Simulation summary

Rb2N3I (P4/mbm), (100) surface, 12.4 Å film | HISS | ionization potential (IP) 6.40 eV
RhFrF₆(112̄0) surface (R3̄), 8.0 Å thick film | DFT (r2SCAN) | E_surf 0.09 J m⁻²
CdCu₂SiS₃Te (Cm), substitutional Bi impurity at the S site (Bi_{S}) (site 1 of 2), site fraction 1/12 | MACE-MPA-0 (machine-learned potential) | energy of substitution 1.85 eV
Fe2Ge, (10-10) film, about 11 Å thick, with Ni for the outermost Fe | DFT (r2SCAN) | DOS near EF (about ±0.2 eV) 0.660 states/eV per atom | degree of spin polarisation around EF -52.91 % | largest local spin magnetic moment μ_spin 2.862 μB
Co₄Hf₃Ge₄ (C2/m), substitutional Ti impurity at the Hf site (Ti_{Hf}) (6-fold site), site fraction 1/9 | DFT (r2SCAN) | DOS near EF (about ±0.4 eV) 0.644 states/eV per atom
InPt₂Ca(101̄0) surface (P6₃/mmc), 11.8 Å thick film | hybrid DFT (HSE06) | calculated band gap 0.00 eV
VTi₂O₆ (P4₂/mnm), neutral O vacancy (Vac_{O}) (site 2 of 2), 36-atom cell, chemical potentials of the pure elements | DFT (r2SCAN) (remark: doubtful: it includes the strain energy of another functional's geometry) | E_form 3.66 eV
CaAl2O4 (P21/m), (010) surface, 9.4 Å film | DFT-LDA | electron affinity (EA) 1.67 eV
ordered PtSe₁.₅Te₀.₅ (P1), neutral Pt vacancy (V_{Pt}) (next to 4 Se and 2 Te), 36-atom cell, chemical potentials of the pure elements | HSE06+D3(BJ) (remark: doubtful: it includes the strain energy of another functional's geometry) | E_form 3.10 eV
Y2IrNi (P21/m), (010) surface, 6.1 Å film | DFT (PBEsol) | DOS near EF (about ±0.2 eV) 0.748 states/eV per atom
Al₃GaN₃P (Cm) | DFT (PBEsol) | DOS near EF (about ±0.4 eV) 0.043 states/eV per atom
Bi4S3Te3 (Cm), neutral Te-on-Bi antisite (site 3 of 4), 30-atom cell | r2SCAN+rVV10 (remark: doubtful: the moment doesn't fit the electron count, so bands are partly filled on this k-mesh) | total spin moment ms of the cell 0.778 μB | largest local spin magnetic moment μ_spin 0.193 μB
Ti4Ta4W3 (C2/m), (110) surface, 8.9 Å film | GAM | DOS near EF (about ±0.2 eV) 1.313 states/eV per atom
NiSiP₂ (P4̄m2), neutral P-on-Ni antisite defect (P_{Ni}), 32-atom cell, chemical potentials of the pure elements | DFT (r2SCAN) | E_form 1.05 eV
WTaSi₄ (C2/m), substitutional Bi impurity at the Si site (Bi_{Si}) (next to 5 Si, 4 Ta and 1 W), site fraction 1/24 | rev-vdW-DF2 | DOS near EF (about ±0.4 eV) 0.246 states/eV per atom
Ti₂Hf₃S₄Se₆ (Cm) | r2SCAN+D3(BJ) | unit-cell edge length a 22.40 Å | unit-cell parameter b 3.623 Å | c 8.670 Å | D_calc 5.981 g/cm³ | average nearest-neighbour interatomic distance 2.529 Å | β (conventional cell) 103.3 deg
CoRh₂W, (100) film, ~8 Å slab cut parallel to the {0001} planes of the hexagonal parent structure | DFT (r2SCAN) | DOS near EF (about ±0.2 eV) 0.637 states/eV per atom | degree of spin polarisation around EF -28.70 % | largest local spin magnetic moment μ_spin 1.638 μB
SnNi₂Ti₂(1 0 0) surface (P4₂/mnm), 13.5 Å thick film | GAM | workfunction 3.70 eV
AuPt(101̄0) surface (P6₃/mmc), 7.3 Å thick film | HISS (remark: doubtful) | DOS near EF (about ±0.4 eV) 0.581 states/eV per atom
Rb2CaCdF6 (Fm-3m), neutral He interstitial, 40-atom cell, from the pure elements | AM05 (remark: doubtful: it includes the strain energy of another functional's geometry) | E_form 0.58 eV
Sc₃Te₄(0 0 1) surface (C2/m), 18.8 Å thick film | r2SCAN+D3(BJ)-ATM | workfunction 4.61 eV
orthorhombic Pt₃Si, substitutional Al impurity at the Si site (Al_{Si}), site fraction 1/8 | DFT (r2SCAN) | unit-cell edge length a 5.600 Å | unit-cell parameter b 7.656 Å | c 5.543 Å | mean dopant-site bond length (CN = 6) 2.505 Å | volume change per atom 0.086 %
PtRuMoTa (Pmmm) | r2SCAN+SOC | DOS near EF (about ±0.4 eV) 0.711 states/eV per atom
Mo₂VTiN₄ (P6̄m2) | HSE12 | calculated band gap 0.00 eV
PdCuAl2 (P4/mmm), neutral Al vacancy, 32-atom cell | DFT (PBEsol) | DOS near EF (about ±0.4 eV) 0.255 states/eV per atom
Cd₄Mg₄Se₅Te₃ (Pm), substitutional Na impurity at the Mg site (Na_{Mg}) (site 2 of 4), site fraction 1/8 | DFT (r2SCAN) (remark: doubtful) | total spin moment ms of the cell 0.106 μB | largest local spin magnetic moment μ_spin 0.041 μB
SnIn₃Ag₁₀Sb₂ (Pm), neutral Sb vacancy (V_{Sb}) (next to 5 Ag, 2 In and 2 Sn), 32-atom supercell | HSEsol | DOS near EF (about ±0.4 eV) 0.288 states/eV per atom
FeC₆N₆H₈O₂ (C2/m), substitutional Si impurity at the N site (Si_{N}) (next to 2 C), site fraction 1/12 | MGGAC | total spin moment ms of the cell 9 μB | largest local spin magnetic moment μ_spin 3.811 μB
Ru₂LaGe₂(1 0 0) surface (I4/mmm), 6.4 Å thick film | WC | workfunction 3.79 eV
Ga₃AlPd₁₀Mg₂ (Amm2) | PET-OMat-S (machine-learned potential) | incompressibility 129 GPa
Rh₇MoNb₈ (Fmmm), closely spaced dopants | PET-OMat-S (machine-learned potential) | defect pairing energy (negative when pairing is favourable) -0.201 eV
Hf2NiCu3Al2 (P3m1), W substituting for Hf (14-fold site), 1 in 8 | DFT (r2SCAN) | DOS near EF (about ±0.4 eV) 0.392 states/eV per atom